Task: estimate the DFT (r2SCAN) result for Zn19Hf3Zr16NbN40 (space group Cm).
Answer: V/N 12.3 Å³/atom

Q: What does an estimate of Ce³⁺'s light (r2SCAN+U ΔSCF and a learned potential's force constants, scaled to measurement) give for LaYI₂Cl₄ (space group R32, No. 155)?
A: The estimated Ce³⁺ 5d–4f photoluminescence (PL) energy is 3.09 eV.

Q: What does hybrid DFT (HSE06) give for monoclinic vanadium sesquioxide?
A: The highest magnetic moment on any atom is 1.48 Bohr magnetons, the magnetization is 0.00 T and the E(lowest non-FM order) − E(FM) is -26 meV per magnetic atom.
In the lab, it shows an ordered moment of 1.2 μB (monoclinic, for V, antiferromagnetic phase).

Q: What does revTPSS give for TaN (tantalum nitride) (space group Pm, No. 6)?
A: The magnetic moment per atom is 0.00 μB per atom.

Q: What does r2SCAN+rVV10 give for the (102) surface of Ra2AuI3 (space group P21/m) (remark: perhaps lowered by a distortion)?
A: The surface energy per unit area is 0.37 J/m².

Q: What does DFT (r2SCAN) give for Y₂HfMo₂Ge₄ (space group P2₁/c, No. 14)?
A: The magnetic moment per atom is 0.00 μB per atom.

Task: estimate the r2SCAN+rVV10 result for TlSe-type InGaTe₂.
Answer: rigidity modulus 17 GPa and E 41 GPa

Task: estimate the r2SCAN+rVV10 result for LiGdHg₇Cd₇Te₈Se₈ (space group Pm, No. 6).
Answer: V/N 30.9 Å³/atom

Task: estimate the DFT (r2SCAN) result for the (102̄) Ca₁₇AuMo₅ReO₃₆ surface (space group P1, No. 1).
Answer: surface energy per unit area 0.90 J/m²

Task: estimate the DFT (r2SCAN) result for the (112̄2) LaTi₆N₉ surface (space group P3̄1m, No. 162).
Answer: surface energy per unit area 1.22 J/m²

Task: estimate the DFT (r2SCAN) result for AlGeVO₅ (space group Pnma, No. 62).
Answer: magnetic moment per atom 0.00 μB per atom

Task: estimate the an estimate of Ce³⁺'s light (r2SCAN+U ΔSCF and a learned potential's force constants) result for Li4Sr2CaSi2N6 (space group Cm).
Answer: estimated Stokes shift for trivalent cerium 0.37 eV and est. emission FWHM per band (Ce³⁺ doublet, 300 K) 256 meV

Q: What does r2SCAN+rVV10 give for CsLi₂Bi (space group R3̄m, No. 166)?
A: The rigidity modulus is 6 GPa and the E is 15 GPa.

Task: estimate the DFT (r2SCAN) result for the (101) surface of CdIn2S4 (space group Imma) (remark: perhaps lowered by a distortion).
Answer: surface energy per unit area 0.42 J/m²

Task: estimate the DFT (r2SCAN) result for Na₄PtOS₂ (space group Pbam, No. 55).
Answer: V/N 17.7 Å³/atom

Task: estimate the DFT (r2SCAN) result for MgAl₂ZrN₄ (space group R3̄m, No. 166).
Answer: mass density 4.19 g/cm^3, energy relative to competing phases 187 meV/atom and E_coh per atom 5.65 eV/atom

Task: estimate the r2SCAN+rVV10 result for MgSnAs₂ (space group Pna2₁, No. 33).
Answer: formation enthalpy -0.40 eV/atom

Task: estimate the r2SCAN+rVV10 result for BiSnTe₃ (space group R3m, No. 160).
Answer: mass density 7.11 g/cm^3, energy relative to competing phases 24 meV/atom, E_coh per atom 2.93 eV/atom and DOS at EF 0.53 per eV per atom

Q: What does r2SCAN+rVV10 give for ReCl3 (space group P21/m)?
A: The mass density is 4.82 g/cm^3, the energy relative to competing phases is 11 meV/atom and the E_coh per atom is 3.89 eV/atom.
Experimentally, ReCl3 (R-3m) has a cohesive energy of 3.65 eV per atom (heats of formation). Experimentally, ReCl3 (hexagonal, R-3m) has a density of 4.81 g/cm³.

Task: estimate the DFT (r2SCAN) result for the (100) InSn₂I₅ surface (space group Cmcm, No. 63).
Answer: surface energy per unit area 0.06 J/m²

Task: estimate the r2SCAN+rVV10 result for Na2ZnSn2As4 (space group P-4m2).
Answer: formation enthalpy -0.31 eV/atom

Q: What does the study of adsorption in HSE06+D4 (starting from r2SCAN's structures) give for the (001) Zr₃Os₂Hg₂ surface (space group P4/mmm, No. 123)?
A: The hydrogen adsorption energy E_ads at the HSE06-D4 level is 0.53 eV.

Q: What does r2SCAN+rVV10 give for Ca₃SbAs (space group Pnma, No. 62)?
A: The magnetic moment per atom is 0.00 μB per atom.

Q: What does DFT (r2SCAN) give for BePdCl₆ (space group P1, No. 1)?
A: The formation enthalpy is -0.91 eV/atom.

Task: estimate the r2SCAN+U result for schafarzikite-type CoAs₂O₄.
Answer: rigidity modulus 27 GPa and E 71 GPa

Task: estimate the HSEsol result for Cs₂₀RhAs₃S₁₆F₈ (space group Amm2, No. 38).
Answer: magnetic moment per atom 0.00 μB per atom

Task: estimate the r2SCAN+rVV10 result for (CO₂)(SO₂F₂) (space group P4₂cm, No. 101).
Answer: mass density 2.19 g/cm^3, energy relative to competing phases 12 meV/atom and E_coh per atom 4.55 eV/atom

Task: estimate the DFT (r2SCAN) result for MgCo₄Si₂ (space group P4₂/mnm, No. 136).
Answer: V/N 12.4 Å³/atom

Q: What does the study of doping limits (r2SCAN+rVV10, against HSE06's band edges) give for MoAs₂Te₂ (space group P3m1, No. 156)?
A: The p-type dopability limit above the valence band edge is -0.62 eV and the n-type doping limit below the conduction band minimum is 0.22 eV.

Q: What does HSE06+D3 give for Nd₂Se₃ (neodymium(III) selenide) (space group Pnma, No. 62)?
A: The V/N is 25.4 Å³/atom.

Q: What does DFT (r2SCAN) give for Li₂Rh₂Pt₂GeSi (space group P4̄m2, No. 115)?
A: The formation enthalpy is -0.75 eV/atom.

Task: estimate the hybrid DFT (HSE06) result for Y₁₇MnGa₅HfO₃₆ (space group Cm, No. 8).
Answer: theoretical bandgap energy 4.06 eV